DFT results

r2SCAN meta-GGA gives the (0001) RhCu3Ga3 surface (space group P63/m, No. 176) (d_slab = 8.2 Å) a surface energy of 1.12 J/m².